Computed values

r2SCAN+D3(BJ) gives LiZn₂ScO₄ (space group I4̄2m, #121) a hole effective mass m_h* harmonically averaged over directions of 2.685 m_e. rVV10 predicts that Li₂HfI₆ (space group P3̄1m, #162) has a hole effective mass m_h* harmonically averaged over directions of 0.565 m_e, an isotropic shear modulus μ (Hill approximation) of 9.32 GPa, a polycrystalline Young's modulus (Hill) of 23.58 GPa, a single-crystal elastic constant C11 of 37.41 GPa and a single-crystal elastic constant C12 of 11.74 GPa. DFT-r2SCAN gives B₃P₂N (space group P3m1, #156) a hole effective mass m_h* harmonically averaged over directions of 0.371 m_e. DFT (LDA) gives Ca₂HgO₃ (space group R3̄m, #166) a hole effective mass m_h* harmonically averaged over directions of 1.052 m_e. mBJ predicts that Rb₃TaSeTe₃ (space group R3m, #160) has a hole effective mass m_h* harmonically averaged over directions of 1.102 m_e. rVV10 predicts that PbCdBr2I2 (space group C2/m) (remark: doubtful) has a hole effective mass m_h* harmonically averaged over directions of 0.736 m_e. r2SCAN+D3(BJ)-ATM gives LaLu₃Te₄F₄ (space group Imm2, #44) a hole effective mass m_h* harmonically averaged over directions of 0.432 m_e. WC gives CsSn₂F₅ (space group I4/mmm, #139) a hole effective mass m_h* harmonically averaged over directions of 0.941 m_e, an isotropic shear modulus μ (Hill approximation) of 16.48 GPa, a polycrystalline Young's modulus (Hill) of 43.20 GPa, a single-crystal elastic constant C11 of 107.3 GPa and a single-crystal elastic constant C12 of 35.75 GPa. PBEsol+D3(BJ) gives Cs₂AlH₅ (space group P4/mmm, #123) (remark: doubtful) a hole effective mass m_h* harmonically averaged over directions of 1.181 m_e. rev-vdW-DF2 gives RaSnCl₆ (space group R3̄, #148) a hole effective mass m_h* harmonically averaged over directions of 2.011 m_e. DFT-r2SCAN gives SrCa3Te3S (space group Amm2) a hole effective mass m_h* harmonically averaged over directions of 0.427 m_e, a maximum phonon frequency at Γ (simulation cell) of 236.2 cm⁻¹ and a ΔE_mix vs. Cmmm SrCa₃S₄ and Cmmm SrCa₃Te₄ of 43.73 meV atom⁻¹. DFT-r2SCAN gives LuAuOS (space group Cmme) (remark: doubtful) a hole effective mass m_h* harmonically averaged over directions of 0.293 m_e. MS-B86bl gives K₂SrMgBi₂ (space group P4̄m2, #115) (remark: doubtful) a hole effective mass m_h* harmonically averaged over directions of 1.678 m_e. DFT-PBEsol gives BeZnTe₂ (space group Cm, #8) a hole effective mass m_h* harmonically averaged over directions of 0.274 m_e, an isotropic shear modulus μ (Hill approximation) of 31.11 GPa, a polycrystalline Young's modulus (Hill) of 78.53 GPa, a maximum phonon frequency at Γ (simulation cell) of 470.2 cm⁻¹, a VRH Poisson's ratio of 0.262 and a polycrystalline longitudinal sound velocity of 4.184 km/s. DFT (LDA) gives InGaAl2Sb4 (space group P-4m2) (remark: doubtful: the gap is so narrow that the bands may be inverted) a hole effective mass m_h* harmonically averaged over directions of 0.055 m_e. DFT-PBEsol gives silver metagermanate (space group Cc, #9) (remark: doubtful) a hole effective mass m_h* harmonically averaged over directions of 3.685 m_e. DFT-HSE06 gives Zn₄SSe₂Te (space group P4̄m2, #115) (remark: doubtful) a hole effective mass m_h* harmonically averaged over directions of 0.323 m_e. DFT-PBEsol predicts that Ba₃Ta₂O₈ (space group R3̄m, #166) (remark: doubtful) has a hole effective mass m_h* harmonically averaged over directions of 7.617 m_e. DFT-r2SCAN gives RbLiMgO₂ (space group C2/m, #12) (remark: doubtful) a hole effective mass m_h* harmonically averaged over directions of 3.336 m_e. DFT-r2SCAN gives Cd2HgZnS3Se (space group Pm) a hole effective mass m_h* harmonically averaged over directions of 0.308 m_e, a maximum phonon frequency at Γ (simulation cell) of 301.4 cm⁻¹ and a ΔE_mix vs. Pm Cd₃ZnS₃Se and Pm Hg₃ZnS₃Se of 2.511 meV atom⁻¹. MVS predicts that KNaCdO₂ (space group C2/m, #12) (remark: doubtful) has a hole effective mass m_h* harmonically averaged over directions of 1.202 m_e. DFT (LDA) predicts that TaRuAs (space group F4̄3m, #216) has a hole effective mass m_h* harmonically averaged over directions of 0.613 m_e, an isotropic shear modulus μ (Hill approximation) of 72.59 GPa, a polycrystalline Young's modulus (Hill) of 196.2 GPa, a single-crystal elastic constant C11 of 295.5 GPa and a single-crystal elastic constant C12 of 181.9 GPa. DFT-r2SCAN predicts that Fr₂MoAgCl₆ (space group Fm3̄m, #225) has a hole effective mass m_h* harmonically averaged over directions of 2.965 m_e and a maximum local spin moment of 2.297 Bohr magnetons. DFT-r2SCAN gives MgZn₂C₃N₆ (space group C2/m, #12) a hole effective mass m_h* harmonically averaged over directions of 0.860 m_e, a maximum phonon frequency at Γ (simulation cell) of 2097 cm⁻¹ and a ΔE_mix vs. R3̄m MgCN₂ and R3̄m ZnCN₂ of 0.882 meV atom⁻¹.